Computed values

When cubic Mg3CuO4 in Pm-3m is calculated with MACE-MPA-0 (machine-learned potential), the shear modulus (VRH average) is 97.94 GPa, the polycrystalline Young's modulus (Hill) is 244.4 GPa, the elastic constant C11 is 268.7 GPa, the elastic constant C12 is 108.0 GPa, the elastic constant C44 is 111.8 GPa and the Poisson's ratio (Voigt–Reuss–Hill average) is 0.248. When rhombohedral Ga2CS in R3m (+2% [0001] uniaxial strain) is calculated with DFT-PBE, the average volume per atom is 16.9 Å³ per atom. When monoclinic Hf2NbVN4 in C2/m (+0.8% [010] uniaxial strain) is calculated with DFT-PBEsol, the total magnetic moment per atom is 0.05 Bohr magnetons per atom. We ran rVV10 on L12 Cu3Ag in Pm-3m (remark: doubtful: it includes the strain energy of another functional's geometry) and found that its formation enthalpy is 0.11 eV per atom.